Simulation summary

- In2STe in Ima2, -1.2% (001) biaxial strain: DFT-PBEsol total energy per atom referenced to zero strain 1.549 meV per atom, ⟨σ∥⟩ (tension positive) -0.739 GPa
- F6MgSrZn in P312, -0.5% (0001) biaxial strain: DFT-PBEsol total energy per atom referenced to zero strain 0.269 meV per atom, ⟨σ∥⟩ (tension positive) -0.531 GPa
- GeSiSn2 in R-3m, +2.4% (11-20) biaxial strain: PET-OMat-S (machine-learned potential) total energy per atom referenced to zero strain 9.629 meV per atom, ⟨σ∥⟩ (tension positive) 2.171 GPa
- CdSn5Te6 in C2/m, (001)-plane biaxial strain: +3%, cell clamped out of plane: DFT-PBEsol total energy per atom referenced to zero strain 16.53 meV per atom, ⟨σ∥⟩ (tension positive) 2.770 GPa
- In5Ga3Se7S in P3m1, +0.8% biaxial strain in the (0001) plane: r²SCAN+D3(BJ) total energy per atom referenced to zero strain 0.965 meV per atom, ⟨σ∥⟩ (tension positive) 0.767 GPa
- HfZrTi2Cu4Si8 in I4mm, +4.5% shear strain between [110] and [001]: CHGNet 0.3.0 (machine-learned potential) total energy per atom referenced to zero strain 0.013 meV per atom, τ_shear 0.930 GPa
- Cd4HgS4Te in Cm, (001)-plane biaxial strain: +1.6%, cell clamped out of plane: Stillinger-Weber (force field) total energy per atom referenced to zero strain 5.527 meV per atom, ⟨σ∥⟩ (tension positive) 2.028 GPa
- Al2Ga2NP3 in P3m1, +3% strain applied along the [0001] axis: GFN1-xTB (tight binding) total energy per atom referenced to zero strain 6.723 meV per atom, axial stress under uniaxial loading (tensile positive) 3.558 GPa
- In2Se6Zn3 in R3, +2.25% strain applied along the [11-20] axis: MACE-MPA-0 (machine-learned potential) total energy per atom referenced to zero strain 2.185 meV per atom, axial stress under uniaxial loading (tensile positive) 1.169 GPa
- Nb3Ru in Pm-3n, -1% strain applied along the [111] axis: PET-OMAD-S (machine-learned potential) total energy per atom referenced to zero strain 0.806 meV per atom, axial stress under uniaxial loading (tensile positive) -1.568 GPa
- Cd5Hg2STe6 in Cm, -2.4% (001) biaxial strain: DFT (r2SCAN) total energy per atom referenced to zero strain 6.744 meV per atom, ⟨σ∥⟩ (tension positive) -1.283 GPa
- CoGe3Ni3Zr2 in Amm2, +1% (001) biaxial strain: PET-OMat-S (machine-learned potential) total energy per atom referenced to zero strain 2.572 meV per atom, ⟨σ∥⟩ (tension positive) 2.792 GPa
- Co7Pd in P-6m2, (10-10)-plane biaxial strain: +1%, cell clamped out of plane: MEAM (force field) total energy per atom referenced to zero strain 3.897 meV per atom, ⟨σ∥⟩ (tension positive) 5.144 GPa
- Bi2O2Se in I4/mmm, -0.75% strain applied along the [100] axis: PET-MAD-S 1.6 (machine-learned potential) total energy per atom referenced to zero strain 0.403 meV per atom, axial stress under uniaxial loading (tensile positive) -0.938 GPa
- CrN3Ti2 in I4/mmm, -2.25% (001) biaxial strain: MACE-MPA-0 (machine-learned potential) total energy per atom referenced to zero strain 20.43 meV per atom, ⟨σ∥⟩ (tension positive) -17.37 GPa
- C8H14O4 in P1, (010)-plane biaxial strain: +1%, cell clamped out of plane: rVV10 total energy per atom referenced to zero strain 0.200 meV per atom, ⟨σ∥⟩ (tension positive) 0.393 GPa
- SiO2 in Fd-3m, +4.5% uniaxial strain along [111]: non-SCC DFTB (tight binding) total energy per atom referenced to zero strain 21.37 meV per atom, axial stress under uniaxial loading (tensile positive) 9.541 GPa
- AgCu4Ir in P3m1, +1% strain applied along the [11-20] axis: SevenNet-l3i5 (machine-learned potential) total energy per atom referenced to zero strain 0.573 meV per atom, axial stress under uniaxial loading (tensile positive) 1.329 GPa
- Cs2S3Si in C2/m, +3% strain applied along the [100] axis: PET-OMat-S (machine-learned potential) total energy per atom referenced to zero strain 2.012 meV per atom, axial stress under uniaxial loading (tensile positive) 0.598 GPa
- AgCdNaSSe in P3m1, +3% strain applied along the [1-100] axis: DFT (r2SCAN) total energy per atom referenced to zero strain 3.006 meV per atom, axial stress under uniaxial loading (tensile positive) 1.474 GPa
- γ-TiCu in P4/nmm, +0.75% shear strain between [001] and [100]: EAM (force field) total energy per atom referenced to zero strain 0.164 meV per atom, τ_shear 0.546 GPa
- Cd2Hg2Te3S in P1, -3% uniaxial strain along [001]: DFT-PBEsol (remark: doubtful: it relaxed to a cell whose proportions differ from the given one's by over 8%) total energy per atom referenced to zero strain 2.006 meV per atom, axial stress under uniaxial loading (tensile positive) -0.629 GPa
- metacinnabar (HgS), +0.75% (001) biaxial strain: DFT (r2SCAN) total energy per atom referenced to zero strain 0.292 meV per atom, ⟨σ∥⟩ (tension positive) 0.268 GPa
- Mg2O4Si in P-3m1, -2.25% strain applied along the [1-100] axis: PET-OMAD-S (machine-learned potential) total energy per atom referenced to zero strain 2.388 meV per atom, axial stress under uniaxial loading (tensile positive) -3.380 GPa
- Be5Fe in F-43m, +1.5% strain applied along the [001] axis: PET-OMat-S (machine-learned potential) total energy per atom referenced to zero strain 1.026 meV per atom, axial stress under uniaxial loading (tensile positive) 2.651 GPa
- Ge3Nb2SiTa4Zr2 in I4mm, +0.8% strain applied along the [001] axis: PET-OMAD-S (machine-learned potential) total energy per atom referenced to zero strain 0.923 meV per atom, axial stress under uniaxial loading (tensile positive) 2.190 GPa
- In2K2S3Te in C2, (010)-plane biaxial strain: +2%, cell clamped out of plane: DFT (r2SCAN) total energy per atom referenced to zero strain 3.993 meV per atom, ⟨σ∥⟩ (tension positive) 1.018 GPa
- Co2Ga2Yb in I4/mmm, (001)-plane biaxial strain: -3%, cell clamped out of plane: DFT-PBEsol total energy per atom referenced to zero strain 20.92 meV per atom, ⟨σ∥⟩ (tension positive) -7.636 GPa
- HgS2Se3Zn4 in R3m, -2.4% (10-10) biaxial strain: Stillinger-Weber (force field) total energy per atom referenced to zero strain 9.795 meV per atom, ⟨σ∥⟩ (tension positive) -2.965 GPa
- Mo2SSe3 in P3m1, +3% biaxial strain in the (0001) plane, other dimensions held: rev-vdW-DF2 total energy per atom referenced to zero strain 23.54 meV per atom, ⟨σ∥⟩ (tension positive) 6.164 GPa
- Au2AgIn2Sn in R3m, -1.2% biaxial strain in the (0001) plane: DFT-PBEsol (remark: doubtful) total energy per atom referenced to zero strain 2.031 meV per atom
- Ni3Si4 in C2/m, +1.2% (010) biaxial strain: SevenNet-l3i5 (machine-learned potential) total energy per atom referenced to zero strain 1.738 meV per atom, ⟨σ∥⟩ (tension positive) 1.788 GPa